Within transition-state theory on HSE06-D3(BJ)//r2SCAN+rVV10, the reaction O-H* + Ru(dmbd)(CO)3 → O-Ru(CO)3(dmbd·H)* (Ru(dmbd)(CO)3 = tricarbonyl(2,3-dimethylbutadiene)ruthenium) at a full inhibitor layer of (dimethylamino)trimethylsilane (bound by SiMe3(NMe2) + H* → SiC3H9* + C2H7N; 2.8 per nm²), less one molecule per cell, on a-SiO₂ with an OH site density of 4.1 sites/nm² (1.45 nm² supercell, gas pressure 10 Pa) (remark: not checked against measurements; one patch of a glass that a learned potential made; the slab has a lower form; with estimated vibrations) is found to have an Arrhenius activation energy of the surface reaction starting from the adsorbed state at 250 °C of 2.21 eV, a log10 of the forward rate constant from the adsorbed state (s⁻¹) at 250 °C of -10.2, a base-10 logarithm of the reverse rate coefficient in s⁻¹ at 250 °C of 2.5 and a log10 of the forward rate per site in s⁻¹ at 250 °C, ignoring the reverse reaction of -18.9.